Crystal	System	Method	Remark	net per-cycle Ni growth at 300 °C [atoms/nm²]	net per-cycle Si growth at 300 °C [atoms/nm²]
thermal ALD of NiSi on Ni/Si-terminated NiSi(010) (axes b < a < c) from NiCp2, then SiH2Cl2	doses: 10 Pa for 2 s then 100 Pa for 10 s, with 5 s purges	a mean-field microkinetic model on optB88-vdW//rev-vdW-DF2 (worse than guessing on published processes)	this model missed its lab check; growth from the precursor alone may be false; the model has no sink for the precursor's carbon, so any that stays limits growth; some by-products' volatility is assumed; no growth of NiSi, with solid SiC favoured; that may be false, as this functional puts deposition too far uphill; not yet steady; a gap in growth may be false, as a full layer can jam in the model	0.017	0.034